| crystal | space group | case | functional | result |
|---|---|---|---|---|
| triclinic LaC | P$\bar{1}$ | - | r2SCAN | V/N 25.3 Å³/atom |
| monoclinic FeUGe | - | - | r2SCAN | CIELAB a* − b* -3.9 |
| triclinic Zr$_{3}$Y$_{4}$O$_{12}$ | P$\bar{1}$ | gap: HSE06, wavelength: 589, thickness: 500 | r²SCAN with independent particles and HSE06's gap | spread of the absorption onset energy E$_{onset}$ between polarisations 0.08 eV; α at λ = 589 nm 0.00 per μm; theoretical maximum solar cell efficiency for a film 500 nm thick 0.0 %; independent-particle electronic dielectric constant 3.93; ν$_{d}$ 43.7 |
| trigonal HgP$_{2}$ | P$\bar{3}$m1 | - | r²SCAN, on the structure from r²SCAN+D4 | electronic contribution to the dielectric constant (r2SCAN) 18.02 |
| trigonal ZnMgO$_{2}$ | P3m1 | - | r²SCAN with the gap of HSE06, with independent particles | extinction coefficient k of the film at 633 nm 0.00; n (film, λ = 633 nm) 1.80 |
| monoclinic V$_{4}$Ca$_{3}$SrO$_{12}$ | Pm | - | r²SCAN+U+rVV10 | V/N 10.9 Å³/atom |
| trigonal SnY$_{3}$Se$_{2}$ | P$\bar{3}$m1 | - | r2SCAN | density ρ 5.73 g/cm^3; energy relative to competing phases 57 meV atom⁻¹; cohesive energy per atom 5.07 eV per atom; total density of states (TDOS) at E$_{F}$ 0.34 per eV per atom |
| rock salt LaSe | - | (100) face | r2SCAN | surface energy 0.54 J/m² |